First-principles data

## HfTiSn2S4Se4 (space group P1)
DFT-LDA results
remark: doubtful: it includes the strain energy of another functional's geometry
energy of mixing from TiSnS2Se2 and HfSnS2Se2 in the Cm structure: 2.328 meV/atom